DFT results

crystal, system, method, remark, result
outward diffusion of O at the ferromagnetic Co(0001) surface, "2.1 O atoms/nm², from the most stable subsurface site within 2.15 Å of the surface to the most stable surface site", BEEF-vdW + harmonic transition-state theory on rescaled rev-vdW-DF2 geometries and vibrations, -, log₁₀ rate constant (s⁻¹) at 200 °C 12.8; log₁₀ rate constant (s⁻¹) at 300 °C 12.8; log₁₀ rate constant (s⁻¹) at 400 °C 12.8
gas-phase reaction Pt(MeCp)(CH3)3 → Pt(CH3)2 + cyclo[C(CH3)CH(CH3)CHCHCH], -, transition-state theory on r2SCAN-D4//PBE0-D3(BJ) with Lindemann falloff, the same calculation in ωB97M-V missed its lab check on main-group rates, log10(k/s⁻¹) at 300 °C and 100 Pa N2 -4.6